DFT results

We ran LAK ΔSCF on r2SCAN geometries on an O atom (bonded to 2 Si at 1.64 to 1.66 Å with an angle of 134°; 5.3 Å into the amorphous SiO2 from the electrode's outer plane) in a stack of TaN(001)–amorphous SiO2–TaN(001) junction with O added at an areal density of 4.0 nm⁻² (remark: atoms' shifts narrowly missed their lab check; one small model of the interface; the oxide's binding energies are probably too high) and found that its O 1s core-level binding energy referenced to E_F and calibrated against one experimental peak is 532.61 eV. When an isolated slab with 6 metal-atom layers built from bulk ferroelectric Pca21 HfO2 in the (001) orientation (polar axis c, bare, faces named by its polarization as cut) is calculated with r2SCAN+rVV10 (remark: this method missed its lab check; the film left that phase as it relaxed, and what it became depends on the search), the expansion (+) or contraction (−) of the 1–2 cation layer spacing relative to bulk (numbering starts at the face the polarization points toward) is 4.6 %, the expansion (+) or contraction (−) of the 2–3 cation layer spacing relative to bulk (numbering starts at the face the polarization points toward) is 4.1 %, the expansion (+) or contraction (−) of the 3–4 cation layer spacing relative to bulk (numbering starts at the face the polarization points toward) is 3.8 %, the expansion (+) or contraction (−) of the 4–5 cation layer spacing relative to bulk (numbering starts at the face the polarization points toward) is 4.1 % and the expansion (+) or contraction (−) of the 5–6 cation layer spacing relative to bulk (numbering starts at the face the polarization points toward) is 4.6 %. When gaseous SiF2Br (name: bromodifluorosilyl radical) is calculated with CCSD(T)//ωB97X-D3(BJ) (remark: not checked against measurements), the ionization energy without geometry relaxation is 9.71 eV, the vertical EA is 1.84 eV, the adiabatic electron affinity EA_ad is 2.75 eV and the vertical detachment energy of the anion is 3.60 eV. When bulk Ge (Fd-3m) containing P_Ge defects at a site fraction of 1.56% (6.8×10²⁰ cm⁻³) (periodic array of neutral dopants, at the undoped r2SCAN lattice, conduction band edge taken at L) is calculated with r²SCAN (remark: not checked against measurements), the change in Fermi level penetration into the conduction band caused by the spin–orbit interaction (undoped host, rigid-band model, matched electron concentration) is 0.000 eV. We ran harmonic transition-state theory on r2SCAN+rVV10//rev-vdW-DF2 on the conversion of adsorbed AlH3 and adsorbed CuCl into adsorbed AlH3Cl and adsorbed Cu on Al-terminated θ-CuAl2(001) (remark: the same calculation in rev-vdW-DF2 missed its lab check on barriers; the surface itself rearranges; the saddle is only one stage's, and another may be higher; DFT didn't follow the whole path) and found that its log10 of the reverse reaction rate per site in s⁻¹ at unit coverages and 300 °C is 8.0. When a C atom (in C2H3O2; bonded to 2 O and C) of reacted acetic acid (split into C2H3O2 (on Mg) and H (on O)) on bare MgO(100) (coverage 0.71 per nm²) is calculated with PBEsol ΔSCF on r2SCAN+rVV10 geometries (remark: other products may be lower; less sure, as electrons probably drifted into a level that the hole pulls down), the C 1s binding energy (referenced to the vacuum level of the adsorbate-free surface, calibrated to one measured line) is 292.76 eV. When gaseous ZrCl2(NEt2) (name: dichloro(diethylamido)zirconium) is calculated with ωB97M-V without VV10//ωB97X-D3(BJ) (remark: not checked against measurements), the electronic contribution to the mean static polarizability is 19.9 Å3. When a fluorine interstitial in cubic cobalt monosilicide (CoSi) in No. 198 (most stable site, F next to 2 Si and 2 Co, F taken from F2 gas) is calculated with r2SCAN+rVV10 on rescaled r2SCAN geometries (remark: not checked against measurements), the solution energy E_sol excluding zero-point energy is 2.83 eV and the ΔE_sol (with r2SCAN ZPE correction) is 2.87 eV.